DFT results

Within r²SCAN, CrLiSiO₄ in Imma, no. 74 is found to have a D_calc of 3.92 g/cm³, a formation energy with respect to competing phases of 56 meV atom⁻¹ and an atomization energy per atom of 5.65 eV per atom.

Within r²SCAN+U, FeRu(PO4)2 in C2/m is found to have a D_calc of 4.24 g/cm³ and a formation energy with respect to competing phases of 19 meV atom⁻¹.

Within r²SCAN, Li2SiN2 in P-3m1 is found to have a D_calc of 2.95 g/cm³, a formation energy with respect to competing phases of 338 meV atom⁻¹ and an atomization energy per atom of 4.26 eV per atom.

When CdP2O6 (P212121) is measured, the density is 3.88 g/cm³ (orthorhombic, X-ray diffraction). Within r²SCAN, CdP₂O₆ in P2₁2₁2₁, no. 19 is found to have a D_calc of 3.83 g/cm³, a formation energy with respect to competing phases of 19 meV atom⁻¹ and an atomization energy per atom of 4.92 eV per atom.

Within r²SCAN+U, FeBeF₅ in Cmc2₁, no. 36 is found to have a D_calc of 2.72 g/cm³ and a formation energy with respect to competing phases of 24 meV atom⁻¹.

SnCoSc in Pnma, no. 62 was studied in r²SCAN, where its D_calc equals 6.65 g/cm³, its formation energy with respect to competing phases equals 15 meV atom⁻¹, its atomization energy per atom equals 4.46 eV per atom and its total DOS at the Fermi energy equals 0.32 per eV per atom.

Within r²SCAN, InZnLa in P6₃/mmc, no. 194 is found to have a D_calc of 6.82 g/cm³, an atomization energy per atom of 3.16 eV per atom and a total DOS at the Fermi energy of 0.48 per eV per atom.

Within PBE, CrMnNaCl₆ in P-31c, no. 163 is found to have a D_calc of 2.86 g/cm³, a formation energy with respect to competing phases of 87 meV atom⁻¹ and an atomization energy per atom of 3.19 eV per atom.